First-principles data

At the rev-vdW-DF2 level, cubic YbNi4Cd (No. 216) (biaxially strained by -3% in the (111) plane) (remark: 4f levels left out) shows a calculated electronic band gap of 0.00 eV.